Calculated properties

compound & space group & case & theory & remark & result & experimental value \\
\hline
PtNiGe2 & Pmn21 & (100) surface, 5.4 Å film & optB86b-vdW & doubtful: it includes the strain energy of another functional's geometry & surface energy 1.56 J/m² & - \\
GaIn3N4 & P3m1 & C substitutional on N (site 2 of 4), 25% C & DFT-PBE & doubtful & net spin moment of the cell 0.250 μB; largest spin moment on one atom 0.159 μB & - \\
TiNbSi4 & Amm2 & (010) surface, 7.0 Å film & DFT-PBE & - & work function 4.54 eV & - \\
Sn3S2Se4 & C2/m & sheet, 1 layer & MACE-MPA-0+D3(BJ) (machine-learned potential) & - & cleavage energy 0.38 J/m² & - \\
CsRbPtCl6 & F-43m & (110) surface, 14.7 Å film & DFT-PBEsol & - & electron affinity 4.99 eV & - \\
NaCl-type tin antimonide & - & neutral Sb-on-Sn antisite, 32-atom cell, Sb-rich & DFT-PBEsol & - & defect formation energy 0.02 eV & - \\
InBAs2(11-20) surface & P3m1 & 7.5 Å film & DFT-PBEsol & - & surface energy 0.15 J/m² & - \\
Al2InP3 & Imm2 & - & DFT-PBE & - & volume 22.5 Å³ per atom & - \\
w-BN & P63mc & (11-20) surface, 3.8 Å film & DFT-r2SCAN & - & electron affinity 3.76 eV & BN (cubic, F-43m): electron affinity = -0.3 eV \\
MnMo(010) surface & Cmmm & 8.5 Å film & DFT-PBEsol & - & net moment 0.75 μB per atom & - \\
Ti2Na2Sb2O & I4/mmm & Mg substitutional on Na, 10% Mg & DFT-PBEsol & - & density of states within about 0.4 eV of the Fermi level 0.497 states/eV per atom & - \\
WNb2TaO8 & P-1 & - & DFT-PBEsol & - & density of states within about 0.4 eV of the Fermi level 0.447 states/eV per atom & - \\
LiSbTe2 & P-3m1 & - & DFT-PBE & doubtful: it includes the strain energy of another functional's geometry & energy of formation -0.43 eV per atom & - \\
Zn2Hg7CdTe10 & P1 & - & PET-OMAD-S (machine-learned potential) & - & volume 33.1 Å³ per atom & - \\
hexagonal cesium cadmium bromide & - & Al substitutional on Cd, 1 in 6 & PET-OMat-S (machine-learned potential) & - & substitution energy -0.11 eV & - \\
NbVS4 & P-6m2 & - & PBE+D3(BJ) & - & density of states within about 0.4 eV of the Fermi level 0.562 states/eV per atom; spin polarisation near the Fermi level -13.31 %; largest spin moment on one atom 0.819 μB & - \\